r²SCAN gives Zr4TiTaN6 (Amm2) (ε_biax = +1% in the (100) plane) a longest distance from Ti to its first shell of neighbours of 2.244 Å and a strain normal to the (100) plane of -0.498 %.